First-principles data

Calculations on cubic ZrPtSi (space group F$\bar{4}$3m) with r2SCAN yield a formation enthalpy of -1.1 eV atom⁻¹.
With r2SCAN, we obtain for cubic Cs$_4$Ge$_3$Si (space group P$\bar{4}$3n) a formation enthalpy of -0.3 eV atom⁻¹.
Calculations on Cu3Ta7O19 (space group P63/mcm) with r2SCAN+U yield a formation enthalpy of -2.8 eV atom⁻¹.
Calculations on BaBi2O6 (space group P-31m) with r2SCAN+rVV10 yield a formation enthalpy of -1.5 eV atom⁻¹.
Calculations on Na2MgH4 (space group I4/mmm) with HSE06 yield a formation enthalpy of -0.2 eV atom⁻¹.
With r2SCAN+rVV10, we obtain for rhombohedral Bi$_2$SnTe$_4$ (space group R$\bar{3}$m) a formation enthalpy of -0.3 eV atom⁻¹. In experiments on Bi2SnTe4 (R-3m), the formation enthalpy is -170.5 kJ/mol (298 K, EMF).
Calculations on Mo3N4 (space group P63/m) with r2SCAN yield a formation enthalpy of -0.4 eV atom⁻¹.
Calculations on orthorhombic GdTiMoO$_6$ (space group P2$_1$2$_1$2$_1$) with r2SCAN+U yield a formation enthalpy of -3.0 eV atom⁻¹.
Calculations on monoclinic SiO(SeO$_3$) (space group P2$_1$) with r2SCAN+rVV10 yield a formation enthalpy of -1.8 eV atom⁻¹.
With HSE06+D3, we obtain for rhombohedral In$_2$Al$_3$BiSb$_4$ (space group R3m) a formation enthalpy of -0.1 eV atom⁻¹.
With r2SCAN, we obtain for triclinic LiIn$_3$AlGeSb$_3$ (space group P1) a formation enthalpy of -0.3 eV atom⁻¹.
With PBE0, we obtain for orthorhombic AcZrNbO$_6$ (space group Pna2$_1$) a formation enthalpy of -3.4 eV atom⁻¹.
Calculations on Mn2Sb2S5 (space group C2/m) with r2SCAN+rVV10 yield a formation enthalpy of -0.6 eV atom⁻¹.
With PBEsol, we obtain for triclinic Fe$_3$NiP$_{10}$S$_2$ (space group P$\bar{1}$) a formation enthalpy of -0.5 eV atom⁻¹.
With r2SCAN, we obtain for triclinic Ag$_3$Cu$_3$P$_2$S$_8$ (space group P1) a formation enthalpy of -0.3 eV atom⁻¹.
Calculations on Sr7LaTa6V2O24 (space group R3) with r2SCAN yield a formation enthalpy of -3.2 eV atom⁻¹.